compound & case & theory & remark & C_Q(¹⁷O) [MHz] & ηQ \\
\hline
amorphous InGaZnO4 & O atom (bonded to 1 Ga and 2 Zn; 2.91 Å from the defect) at interstitial H (charge +1; as a hydroxyl; nearest metals Ga at 2.5 Å, Ga at 2.6 Å, In at 2.6 Å, Ga at 2.9 Å and Zn at 3.1 Å) & DFT-r2SCAN & such values missed their lab check; a learned potential made the glass & 5.01 & 0.50 \\